We ran r²SCAN+rVV10 with HSE06 band edges on CuAlS₂(110) covered by Ca₂Ta₂O₇(110) and found that its valence-band offset (Ca₂Ta₂O₇ minus CuAlS₂) is -1.66 eV and its conduction-band offset (Ca₂Ta₂O₇ minus CuAlS₂) is -1.08 eV. When Mg(0001) on MoN(112̄0) is calculated with r²SCAN+rVV10, the work of separation is 2.25 J m⁻², the minimum interfacial distance is 2.12 Å and the interfacial contact potential is -0.250 eV.